When Ba3Fe2NbO9 [P-3m1] is calculated with r²SCAN+U, the states at the Fermi level is 0.10 per eV per atom. When orthorhombic Ag-Au-Zn compound AgAu$_{6}$Zn$_{5}$ [Cmmm, No. 65] is calculated with DFT (r2SCAN), the states at the Fermi level is 0.23 per eV per atom. We ran DFT (r2SCAN) on tetragonal Ta-Rh-Pd compound Ta$_{5}$Rh$_{4}$Pd [P4/mmm, No. 123] and found that its states at the Fermi level is 0.73 per eV per atom. When tetragonal Sc-Au-Sn compound Sc$_{2}$Au$_{2}$Sn [P4/mbm, No. 127] is calculated with DFT (r2SCAN), the states at the Fermi level is 0.34 per eV per atom.